Computed values

HSE06 hybrid DFT predicts that a C atom (bonded to 1 C at 1.56 Å and 3 Si at 1.92 to 1.95 Å; 1.7 Å from the defect's centre; 5.5 Å into the 4H-SiC from the interface) at a Si vacancy (charge +1; spin moment 1 μB; 6.8 Å into the 4H-SiC from the interface) in a stack of SiO2 on 4H-SiC(11-20) (remark: one small model of the interface; atoms move off their sites) has a ground-state C partial charge from intrinsic atomic orbitals of -0.75 e.